DFT results

HSE03 predicts that neutral antisite nickel on the silver sublattice (Ni<sub>Ag</sub>) in Ni-Ag-In compound NiAgIn<sub>4</sub> in P4/mmm, No. 123 (24-atom supercell) has a D(E) averaged from about 0.4 eV below to about 0.4 eV above E<sub>F</sub> of 0.358 states/eV per atom. r2SCAN-L predicts that the Ti-In-Pb-Sn compound Ti<sub>8</sub>InPbSn<sub>2</sub> in Imm2, No. 44 has a D(E) averaged from about 0.4 eV below to about 0.4 eV above E<sub>F</sub> of 0.985 states/eV per atom. DFT-PBEsol gives Hf<sub>5</sub>MnSb<sub>2</sub> (hafnium manganese antimonide) in C2/c, No. 15 an a of 12.14 Å, a unit-cell edge length b of 10.83 Å and a cell length c of 5.481 Å. DFT-HSE06 gives Sr<sub>3</sub>MoO<sub>6</sub> (strontium molybdenum oxide) in P2<sub>1</sub>/c, No. 14 an a of 5.798 Å, a unit-cell edge length b of 6.051 Å and a cell length c of 10.14 Å. DFT-PBEsol gives Ni<sub>5</sub>Ge (nickel germanide) in Cmmm, No. 65 an isotropic aggregate V<sub>P</sub> of 5.933 km/s, a v<sub>t</sub> (polycrystal) of 2.963 km/s and a θ<sub>D</sub>^el of 448.5 K. PET-OMat-S (machine-learned potential) predicts that a neutral V vacancy in HfV2P in Cmcm (24-atom cell, from the pure elements) has a formation enthalpy of 2.59 eV. DFT (LDA) gives a phosphorus atom occupying a nitrogen lattice site (P<sub>N</sub>) (site 1 of 4) in GaAl<sub>2</sub>N<sub>3</sub> (gallium aluminum nitride) in C2/m, No. 12 (1 out of 18) (remark: doubtful: it includes the strain energy of another functional's geometry) a substitution energy of 5.60 eV. DFT-PBEsol gives the (110) surface of Ta4MoCr in P4/mmm (11.2 Å film) a D(E) averaged from about 0.2 eV below to about 0.2 eV above E<sub>F</sub> of 0.948 states/eV per atom.